Within DFT-r2SCAN, Zn₄Ga₃Al₄ (Amm2) is found to have a nearest neighbours (Zn–Al) of 2.63 Å, a nearest neighbours (Zn–Zn) of 2.65 Å, a nearest neighbours (Zn–Ga) of 2.70 Å and a nearest neighbours (Ga–Ga) of 2.76 Å.
Sr₈Rh₃NbO₁₆ (I4̄2m) was studied in DFT-r2SCAN, where its spin polarisation of current equals -99 %.
Within DFT-r2SCAN, Au₃In₂Sn (Immm) is found to have a plasma frequency of 8.52 eV, a rms Fermi velocity of 13.1 ×10⁵ m/s, a resistivity times mean free path of 9.20 ×10⁻¹⁶ Ω m², a lowest plasma frequency of 8.29 eV, a highest plasma frequency of 8.70 eV and a resistivity times mean free path along best axis of 8.81 ×10⁻¹⁶ Ω m².
La₂AlCrO₆ (C2/m) was studied in r2SCAN+U, where its distance to the next valence band of its spin equals 0.19 eV.